DFT results

AgNO3·H2O in C2 | r2SCAN | minimum directional electron effective mass 0.59 mₑ | effective electron mass mn* in the direction of largest mass 30.31 mₑ | m*_DOS,e 1.84 mₑ | vertical energy gap from the conduction band edge to the next band up 0.63 eV | minimum interband spacing to the next-higher band over near-edge electron states 0.57 eV | smallest principal effective mass of holes 1.73 mₑ
GeSi2 in Cmc21 | HSE06 | average volume per atom 20.9 Å³/atom
copper zinc silicon selenide in Pmm2 | HSE06 | calculated smallest direct gap 0.55 eV [experiment: Cu2ZnSiSe4 (wurtz-stannite, Pmn21): smallest direct gap 2.35 eV (300 K)]
BiCuOI2 in P4/nmm | rev-vdW-DF2 | mass density 7.10 g/cc | ΔE vs. competing phases 15 meV/atom